Computed values

compound  space group  system  method  γ_surf [J m⁻²]
Sc3AlO  Pm-3m  (100) surface  r2SCAN meta-GGA  1.31
scandium titanium tin boride (Sc8Ti9SnB36)  R-3m  (10-14) surface plane  r2SCAN meta-GGA  2.87